Computed values

## WSb2S (space group C2/m), (110) surface, 12.5 Å film
hybrid DFT (HSE06) results
remark: doubtful: it includes the strain energy of another functional's geometry
surface energy per unit area: 0.88 J/m2